DFT results

karelianite (divanadium trioxide), under an applied pressure of 6 GPa; PBEsol+DMFT; largest lasting magnetic moment of any d shell in the paramagnetic regime 1.550 μ_B; largest equal-time local magnetic moment of any d shell 2.037 μ_B; quasiparticle mass renormalization 4.521
B2 CoGa, under uniaxial strain of +3.6% in the [001] direction; PBEsol+DMFT; largest lasting magnetic moment of any d shell in the paramagnetic regime 0.199 μ_B; largest equal-time local magnetic moment of any d shell 1.372 μ_B; quasiparticle mass renormalization 1.523
Ti4Al in I4/mmm; PBEsol+DMFT; largest lasting magnetic moment of any d shell in the paramagnetic regime 0.212 μ_B; largest equal-time local magnetic moment of any d shell 1.681 μ_B; quasiparticle mass renormalization 1.221
NbP (niobium monophosphide) in Pnma; PBEsol+DMFT; largest lasting magnetic moment of any d shell in the paramagnetic regime 0.066 μ_B; largest equal-time local magnetic moment of any d shell 1.713 μ_B; quasiparticle mass renormalization 1.085